Computed values

## ilmenite-type ZnSnO3 [R-3], Cu substituting for Zn, 25% Cu
PW91 results
total magnetization of the cell: 1 μ_B
largest local spin magnetic moment μ_spin: 0.599 μ_B

## NiZnGaBi(11-20) surface [P3m1], 6.1 Å thin film
RPBE results
calculated band gap: 0.00 eV

## Mg2OsH6 [Fm-3m], Na substituting for Mg, 1 in 8
vdW-DF-C09 results
total magnetization of the cell: 1 μ_B
largest local spin magnetic moment μ_spin: 0.211 μ_B

## W3PdGe2Si3 [Fmm2]
DFT-PBE results
remark: doubtful: the cell and its end members may not have kept one structure
alloy formation enthalpy from the I4mm parent compounds WGeSi and WPdSi: 94.88 meV atom⁻¹

## Ru2Al3 [I4/mmm], Cd substituting for Al (next to 9 Al and 5 Ru), 1 in 27
PET-MAD-S 1.6 (machine-learned potential) results
substitution energy E_sub: 2.54 eV

## CoAgCu [I4mm]
DFT (LDA) results
density of states N(E) averaged over approximately E_F ± 0.2 eV: 1.087 states/eV per atom
mean Fermi speed: 2.837 10⁵ m/s
spin polarisation of the electronic states near the Fermi level: -72.31 %
largest local spin magnetic moment μ_spin: 1.480 μ_B

## ScAl2N3 [P-3m1], C substitutional on N (next to 1 Al and 4 Sc), on 1 of 18 sublattice sites
BLYP results
largest local spin magnetic moment μ_spin: 0.360 μ_B

## β-Ga2O3(100) surface, 17.9 Å thin film
DFT-PBEsol results
IP: 7.07 eV

## SnGeSeTe(11-20) surface [R3m], 4.2 Å thin film
DFT (LDA) results
IP: 4.92 eV

## Bi3SbTe6 [Cm], freestanding sheet, 1L nanosheet
PBEsol+D3(BJ) results
calculated smallest valence-to-conduction band gap at the same k-point: 1.191 eV

## ordered HgS0.5Se0.5 [P3m1]
DFT-r2SCAN results
lattice parameter along the a axis: 4.284 Å
c-axis lattice parameter: 7.029 Å

## CoNiCu(11-20) surface [P3m1], 3.7 Å thin film
DFT-r2SCAN results
calculated band gap: 0.00 eV